formula  symmetry  case  theory  net spin on all the B atoms [electrons]  net spin on all the C atoms [electrons]  net spin on all the N atoms [electrons]
h-BN  P6₃/mmc  carbon at the nitrogen position neighboring carbon at the nitrogen position, at the measured lattice, charge -1, spin 1/2, about C2v symmetry  HSE06  0.18  0.66  0.16